Computed values

Within HSE06 + spin-orbit coupling, InAlAs (56.25% In)/GaAsSb (81.25% Sb), coherently strained to (110)-oriented InP is found to have an electron barrier from In0.5625Al0.4375As into GaAs0.1875Sb0.8125 of 0.267 eV, a hole barrier from In0.5625Al0.4375As into GaAs0.1875Sb0.8125 of -0.941 eV, a theoretical band gap of In0.5625Al0.4375As of 1.30 eV and a theoretical band gap of GaAs0.1875Sb0.8125 of 0.625 eV.
InGaAs (12.5% In)/In0.5625Al0.1875Ga0.25P, coherently strained to (001)-oriented GaAs was studied in HSE06 + spin-orbit coupling, where its electron barrier from In0.125Ga0.875As into In0.5625Al0.1875Ga0.25P equals 0.396 eV, its hole barrier from In0.125Ga0.875As into In0.5625Al0.1875Ga0.25P equals 0.600 eV, its theoretical band gap of In0.125Ga0.875As equals 1.09 eV and its theoretical band gap of In0.5625Al0.1875Ga0.25P equals 2.08 eV.
Within HSE06 + spin-orbit coupling, AlGaN (81.25% Al)/GaN, coherently strained to (0001)-oriented GaN is found to have an electron barrier from Al0.8125Ga0.1875N into GaN of -1.02 eV, a theoretical band gap of Al0.8125Ga0.1875N of 4.67 eV and a theoretical band gap of GaN of 3.22 eV.
Within HSE06 + spin-orbit coupling, InAsP (25% P)/In0.8125Al0.0625Ga0.125As, coherently strained to (001)-oriented InAs0.625P0.375 is found to have an electron barrier from InAs0.75P0.25 into In0.8125Al0.0625Ga0.125As of -0.0268 eV, a hole barrier from InAs0.75P0.25 into In0.8125Al0.0625Ga0.125As of -0.0366 eV, a theoretical band gap of InAs0.75P0.25 of 0.547 eV and a theoretical band gap of In0.8125Al0.0625Ga0.125As of 0.484 eV.